Simulation summary

Q: What does DFT-PBEsol give for ordered In0.75Ga0.25Te0.25S0.75 [Pm, No. 6] (-1% biaxial strain in the (001) plane)?
A: The cell volume per atom is 24 Å3/atom.

Task: estimate the WC result for Nb2ZrSi2C5 [P3m1, No. 156] (remark: doubtful: it includes the strain energy of another functional's geometry).
Answer: enthalpy of formation 0.0 eV/atom